Simulation summary

* Sc₅Mg₄Pd₂ [Pbam]: r²SCAN electrons per atom (filled shells, Sc 3d) 2.0, band centre from the Fermi level (filled shells, Sc 3d) -1.30 eV, electrons per atom (filled shells, Pd 4d) 9.3, band centre from the Fermi level (filled shells, Pd 4d) -3.71 eV
* Sc₃IrIn₂ [Cmmm]: r²SCAN electrons per atom (filled shells, Sc 3d) 1.9, band centre from the Fermi level (filled shells, Sc 3d) -2.23 eV, electrons per atom (filled shells, Ir 5d) 8.1, band centre from the Fermi level (filled shells, Ir 5d) -2.90 eV, electrons per atom (filled shells, In 5s) 1.2, band centre from the Fermi level (filled shells, In 5s) -6.24 eV